Calculated properties

* amorphous HfO2 with 6.7 OH/nm², tetrakis(dimethylamido)hafnium adsorbed on a full inhibitor layer of 1-hexyne (bound by BuCCH + OH* → C6H9* + H2O; 5.0 per nm²), surface cell area 1.19 nm²: transition-state theory on optB88-vdW//r²SCAN+rVV10 (remark: not checked against measurements; one patch of a glass that a learned potential made; with estimated vibrations) Arrhenius E_des for intact molecular desorption at 250 °C 0.95 eV, log10[k_des,mol (s⁻¹)] at 150 °C 7.7, log10[k_des,mol (s⁻¹)] at 250 °C 9.9, log10[k_des,mol (s⁻¹)] at 350 °C 11.4
* bare W(110), Mo(CO)6 adsorbed on a full inhibitor layer of (dimethylamino)dimethyl(octyl)silane (bound by SiMe2(nOct)(NMe2) → SiC11H26N* + CH3*; 1.3 per nm²), 1.48 nm² cell: transition-state theory on r²SCAN+rVV10 (remark: not checked against measurements; it binds more strongly between the inhibitors; with estimated vibrations) Arrhenius E_des for intact molecular desorption at 250 °C 0.56 eV, log10 of the desorption prefactor of the molecularly adsorbed species in s⁻¹ at 250 °C 16.4, log10[k_des,mol (s⁻¹)] at 150 °C 9.8, log10[k_des,mol (s⁻¹)] at 250 °C 11.1, log10[k_des,mol (s⁻¹)] at 350 °C 11.9
* amorphous SiO2 with 4.1 OH per nm², H2O adsorbed on a full inhibitor layer of butyl(dimethylamino)dimethylsilane (bound by SiMe2(nBu)(NMe2) + H* → SiC6H15* + C2H7N; 2.1 per nm²), 1.45 nm² cell: transition-state theory on optB88-vdW//r²SCAN+rVV10 (remark: r2SCAN+rVV10 missed its lab check on layers' densities and losses; one patch of a glass that a learned potential made; the slab has a lower form) Arrhenius E_des for intact molecular desorption at 250 °C 0.39 eV, log10[k_des,mol (s⁻¹)] at 150 °C 12.1, log10[k_des,mol (s⁻¹)] at 250 °C 13.0
* clean TiN (100) facet, bis(ethylcyclopentadienyl)ruthenium adsorbed on a full inhibitor layer of butanoic acid (bound by nPrCOOH → C4H7O2* + ½ H2; 5.6 per nm²), less one molecule per cell,, surface cell area 1.78 nm²: transition-state theory on optB88-vdW//r²SCAN+rVV10 (remark: not checked against measurements; with estimated vibrations) Arrhenius E_des for intact molecular desorption at 250 °C 0.83 eV, log10[k_des,mol (s⁻¹)] at 150 °C 8.3, log10[k_des,mol (s⁻¹)] at 250 °C 10.2, log10[k_des,mol (s⁻¹)] at 350 °C 11.5
* clean (0001) surface of ruthenium, RuO4 adsorbed on a full inhibitor layer of 1-hexyne (bound by BuCCH → C6H9* + ½ H2; 6.3 per nm²), less one molecule per cell,, surface cell area 1.57 nm²: transition-state theory on r²SCAN+rVV10 (remark: not checked against measurements; it binds more strongly between the inhibitors; the adsorbed precursor is ionized, so this holds only at about one per cell; with estimated vibrations) Arrhenius E_des for intact molecular desorption at 250 °C 0.72 eV, log10 of the desorption prefactor of the molecularly adsorbed species in s⁻¹ at 250 °C 15.4, log10[k_des,mol (s⁻¹)] at 150 °C 6.8, log10[k_des,mol (s⁻¹)] at 250 °C 8.4, log10[k_des,mol (s⁻¹)] at 350 °C 9.5